According to r2SCAN+rVV10, C18H18Br2O10 (space group P-1) has a distance to the next valence band of 0.00 eV.